Calculated properties

- w-AlN, palladium at the aluminum position (Pd_{Al}), charge -1, spin 1, about Cs symmetry, nucleus: Al with 4 N at 1.85 to 1.91 Å, 3.09 Å from the atom with the most spin, mean of 2 alike: HSE06 ²⁷Al CQ -4.53 MHz, asymmetry of the EFG tensor 0.81, Voronoi spin population of the atom 0.003 electrons, local s-channel spin population (PAW-sphere projection) -0.001 electrons, p-projected spin magnetization within the atom's PAW sphere -0.001 electrons, integrated d spin density inside the atomic PAW sphere 0.002 electrons
- (2×2)-O_hcp/Ru(0001) at θ_O = 0.25, surface Ru atom (bonded to 9 Ru, and to Si of the adsorbate; 1.2 Å below the adsorbate-free surface's top heavy atom) beside intact adsorbed SiH2, coverage = 0.99/nm2: r²SCAN on r²SCAN+rVV10 geometries (remark: a bond of the surface opens) ground-state Bader charge of Ru -0.29 e, Bader charge of Ru with the core hole (hole charge included) -0.56 e
- RuTi [Pm-3m], gold diffusing by the vacancy mechanism, occupying the Ti lattice site, associated with a missing Ti atom: optB86b-vdW on r²SCAN geometries (remark: the same calculation in r2SCAN missed its lab check; may not be converged with the cell's size; an upper bound) activation energy for diffusion with a frozen-in vacancy concentration 2.93 eV
- reaction CH3OH* → CH3* + OH* on Mo(110) precovered with 1.1 PhMe per nm², lateral cell area: 1.75 nm²: RPBE//rev-vdW-DF2 (remark: the clean surface's cell may differ in width) ΔEa,app (covered − clean), with gas-phase reference states -0.16 eV